Calculated properties

| compound | system | theory | remark | ionization potential (IP) [eV] |
|---|---|---|---|---|
| PbO (lead monoxide) | sheet, +6% in-plane uniaxial strain perpendicular to the shortest lattice vector, other dimensions fixed | DFT (r2SCAN) | - | 4.7 |
| BiSb3S6 | sheet, cell parameters taken from BiSb3Se6 | DFT-PBEsol | doubtful | 6.0 |
| HfSn2S5Se | sheet | SCAN | doubtful | 6.7 |
| ordered W0.5Mo0.5S2 | sheet | DFT-PBEsol | - | 5.8 |
| TlI | sheet, +2% biaxial strain in its plane | DFT-PBE | - | 5.5 |
| WSSe | sheet, +4% uniaxial strain along a shortest lattice vector | DFT-PBEsol | - | 5.4 |
| GeSSe | sheet, -1.5% biaxial strain in its plane | PW91 | doubtful | 5.9 |
| NbS2Br2 | sheet | rSCAN | - | 6.0 |
| CrCl3 (chromium trichloride) | sheet | DFT-PBEsol | - | 6.5 |
| AlS (aluminum monosulfide) | sheet, cell parameters taken from AlSe | DFT (r2SCAN) | - | 5.5 |
| SnSb2S2Te2 | sheet, isotropic in-plane strain of -0.5% | HSE06@PBE | doubtful | 4.6 |
| ordered MgCl0.5Br1.5 | sheet | hybrid DFT (HSE06) | - | 8.2 |
| BiSbSe2Te | sheet | HSE06@PBE | - | 5.8 |
| Sn2BiPCl2 | sheet | HSE06@PBE | doubtful | 4.9 |
| GaTe | sheet, +2% biaxial strain in its plane | rSCAN | - | 5.5 |
| WSTe | sheet, isotropic in-plane strain of +0.5% | DFT-PBE | doubtful | 4.3 |
| ordered CdS0.5Se0.5 | sheet | hybrid DFT (HSE06) | doubtful | 5.4 |
| W2S3Se | sheet, +0.75% biaxial strain in its plane | DFT-PBEsol | doubtful | 5.4 |
| SnSiS2Se2 | sheet, isotropic in-plane strain of +6% | DFT (r2SCAN) | doubtful | 6.8 |
| ordered AlSe0.5S0.5 | sheet | DFT-PBEsol | doubtful | 6.1 |
| GaSe (gallium(II) selenide) | sheet, -3% in-plane uniaxial strain perpendicular to the shortest lattice vector | r2SCAN+D3(BJ)-ATM | - | 6.1 |
| Hf2ZrSnS8 | sheet, cell parameters taken from Hf2TiSnS8 | DFT (LDA) | - | 6.5 |
| GeSb2Se4 | sheet | HSE06@PBE | doubtful: the step to a band edge, which was taken from another method's bands, may not hold here | 5.8 |
| GeSe | sheet | optB88-vdW | doubtful | 6.3 |
| CaI2 (calcium iodide) | sheet, cell parameters taken from PbI2 | rSCAN | - | 7.1 |
| PbBr2 | sheet | HSE06@PBE | - | 7.5 |
| Bi3SbS3Te3 | sheet, -1% biaxial strain in its plane | HSE06@PBE | doubtful | 5.9 |
| Ga3TeS2 | sheet, +3% uniaxial strain in its plane, at right angles to a shortest lattice vector, other dimensions held | HSE06@PBE | - | 6.1 |
| Bi2Te2Se | sheet, isotropic in-plane strain of +1% | DFT-PBE | doubtful | 6.0 |
| WMoS2Te2 | sheet, isotropic in-plane strain of +1% | DFT-PBE | doubtful | 5.1 |
| WCrO6 | sheet, cell parameters taken from WMoO6 | r2SCAN+rVV10 | doubtful | 9.3 |
| As2Se3 | sheet | HSE06@PBE | - | 5.5 |